DFT results

Formula; System; Method; Remark; Log10 of the defect's diffusivity in cm²/s (at 100 °C, Fermi level at the conduction band minimum, with trapping at charge -1); Log10 of the defect's diffusivity in cm²/s (at 200 °C, Fermi level at the conduction band minimum, with trapping at charge -1); Log10 of the defect's diffusivity in cm²/s (at 300 °C, Fermi level at the conduction band minimum, with trapping at charge -1); Log10 of the defect's diffusivity in cm²/s (at 400 °C, Fermi level at the conduction band minimum, with trapping at charge -1)
interstitial hydrogen in low-density amorphous InGaZnO4 (4.75 g/cm³); simulation cell of 168 atoms, sample ID 5; r2SCAN + transition-state theory; "a learned potential made the glass; the activation energy is too high, to judge by measurements"; -21.6; -17.3; -14.4; -12.5